DFT results

With r²SCAN+D3(BJ), we obtain for the As_N defect (site 4 of 4) in monoclinic SnMg2SiN4 (P21) (sublattice concentration 1/16) a substitution energy of 2.52 eV.

Calculations on HfTiSi4 (Pmma) with r²SCAN yield a lattice constant a of 3.609 Å, a lattice constant b of 3.591 Å, a lattice constant c of 14.05 Å, a density of 6.178 g/cm³, a mean distance to the nearest neighbour of 2.523 Å and a shortest distance between two atoms of 2.375 Å.

With r²SCAN, we obtain for the (100) surface of AuCu2NiSn2 (C2/m) (13.0 Å film) a work function of 4.57 eV.

With GGA-PBEsol, we obtain for orthorhombic FeTlBr4(001) surface (Pnna) (film thickness 5.1 Å) (remark: not the ground state) an ionization potential of 6.49 eV.

Calculations on the Zr_Ta defect in tetragonal TaSiC2 (P-4m2) (sublattice concentration 1/8) with LDA (remark: doubtful: it includes the strain energy of another functional's geometry) yield a substitution energy of -0.47 eV.

Calculations on the neutral Tl_i defect in rhombohedral TlRbC2O6 (R-3) (30-site supercell) with r²SCAN yield a theoretical gap between filled and empty levels of 0.344 eV.

With r²SCAN, we obtain for the Ca_Ga defect (4-fold site) in beta-Ga2O3 (C2/m) (sublattice concentration 1/12) a substitution energy of 1.25 eV.

With PET-OMat-S (machine-learned potential), we obtain for W8Cr (I4/mmm) a shear modulus (Hill average) of 134.3 GPa, a Young's modulus (Hill average) of 348.2 GPa, an elastic constant C11 of 472.2 GPa, an elastic constant C12 of 191.9 GPa, an elastic constant C13 of 191.1 GPa and an elastic constant C33 of 473.7 GPa.

With r²SCAN, we obtain for tetragonal Al2Ag2Co(110) surface (I4mm) (film thickness 14.6 Å) a work function of 4.66 eV.

With r²SCAN+D3(BJ), we obtain for a free-standing 2D crystal of rhombohedral Li2TeI6 (R-3) (2-layer stack) (remark: doubtful) a mean electron mass of 1.84 electron masses.

Calculations on the (100) surface of NbRu5 (Cmmm) (3.8 Å film) with PET-OMat-S (machine-learned potential) yield a surface energy of 2.65 J/m².

Calculations on orthorhombic Zr5CN4(010) surface (Immm) (film thickness 9.1 Å) with GAM yield a work function of 2.36 eV.